Simulation summary

At the DFT-r2SCAN level, TiCu3 [Pmmn] shows a states at the Fermi level of 0.64 per eV per atom.

At the DFT-r2SCAN level, AgRh5S8 [F-43m] shows a states at the Fermi level of 0.40 per eV per atom.

At the DFT-r2SCAN level, Ni5Zn2B2 [Cmce] shows a states at the Fermi level of 0.37 per eV per atom.

According to r2SCAN+rVV10, Ba2AlTe4 [P2_1/m] has a states at the Fermi level of 0.070 per eV per atom.

According to DFT-r2SCAN, Sc6MnPd5 [Immm] has a states at the Fermi level of 0.60 per eV per atom.

According to DFT-r2SCAN, Cu3TeS4 [Pmn2_1] has a states at the Fermi level of 0.69 per eV per atom.

At the r2SCAN+rVV10 level, Y6SiAs2Te3 [C2/m] shows a states at the Fermi level of 0.33 per eV per atom.

At the DFT-r2SCAN level, HfFe2Si2 [I4/mmm] shows a states at the Fermi level of 0.26 per eV per atom.

At the DFT-r2SCAN level, Cu3Au2Zn8 [Cmmm] shows a states at the Fermi level of 0.29 per eV per atom.

According to DFT-r2SCAN, Li2AuBi [F-43m] has a states at the Fermi level of 0.099 per eV per atom.

At the DFT-r2SCAN level, Sr2Mg2Pt [C2/c] shows a states at the Fermi level of 0.62 per eV per atom.

At the DFT-r2SCAN level, MgAg4Zn2 [I4/mmm] shows a states at the Fermi level of 0.31 per eV per atom.

According to DFT-r2SCAN, Sc10RuZn3 [P6_3/mmc] has a states at the Fermi level of 0.71 per eV per atom.

At the DFT-r2SCAN level, Cu2InSe2S [Cc] shows a states at the Fermi level of 0.49 per eV per atom.

At the DFT-r2SCAN level, ScRhGa2 [Cmcm] shows a states at the Fermi level of 0.58 per eV per atom.

According to DFT-r2SCAN, Y3FeIn2Al3 [P-62m] has a states at the Fermi level of 0.28 per eV per atom.

At the DFT-r2SCAN level, Nb3VC2P2 [P3m1] shows a states at the Fermi level of 0.36 per eV per atom.

At the DFT-r2SCAN level, ScNi6In6 [Immm] shows a states at the Fermi level of 0.53 per eV per atom.

According to DFT-r2SCAN, HfTa5Nb6 [Immm] has a states at the Fermi level of 1.39 per eV per atom.

According to DFT-r2SCAN, Sc2ZrCo9 [R-3m] has a states at the Fermi level of 1.09 per eV per atom.

According to DFT-r2SCAN, Mg3Rh5 [Cmmm] has a states at the Fermi level of 0.97 per eV per atom.

At the DFT-r2SCAN level, MoNi4Pd [F-43m] shows a states at the Fermi level of 0.79 per eV per atom.

According to r2SCAN+rVV10, Sr2InBi4 [P-4m2] has a states at the Fermi level of 0.62 per eV per atom.

According to DFT-r2SCAN, ThTcAsN [P4/nmm] has a states at the Fermi level of 0.29 per eV per atom.

According to r2SCAN+U, Na3NiOs2O9 [P-3m1] has a states at the Fermi level of 0.18 per eV per atom.

At the DFT-r2SCAN level, Ti5As3N [P6_3/mcm] shows a states at the Fermi level of 0.73 per eV per atom.

At the DFT-r2SCAN level, YNiAuSi2 [I-4m2] shows a states at the Fermi level of 0.35 per eV per atom.

According to DFT-r2SCAN, Sc2WMn3 [C2/m] has a states at the Fermi level of 0.91 per eV per atom.

At the DFT-r2SCAN level, BaPtInSn2 [Imm2] shows a states at the Fermi level of 0.41 per eV per atom.

At the r2SCAN+rVV10 level, NbV3Se2S6 [Pmm2] shows a states at the Fermi level of 0.12 per eV per atom.

At the DFT-r2SCAN level, U2PtAl3 [P6_3/mmc] shows a states at the Fermi level of 0.90 per eV per atom.

At the DFT-r2SCAN level, Pd4Au5Ga [C2/m] shows a states at the Fermi level of 0.28 per eV per atom.